Computed values

compound & case & theory & remark & log10 of the relative uptake rate on Ru(0001) versus HfO2 at 150 °C & log10 of the relative uptake rate on Ru(0001) versus HfO2 at 250 °C & log10 of the relative uptake rate on Ru(0001) versus HfO2 at 350 °C \\
\hline
bare Ru(0001) versus amorphous HfO2 with 6.7 OH per nm² & initial uptake of tricarbonyl(trimethylenemethane)ruthenium after the inhibitor acetylacetone (enol) (100 Pa; a full layer wherever it stays), precursor at 10 Pa & transition-state theory on optB88-vdW//r2SCAN+rVV10 (no better than guessing on published processes) & r2SCAN+rVV10 missed its lab check on sticking probabilities; first steps on ideal surfaces, not a film's selectivity; one patch of a glass that a learned potential made; this approach missed its lab check on selectivity; uptake on Ru(0001) is rough & 13.8 & 11.1 & 9.2 \\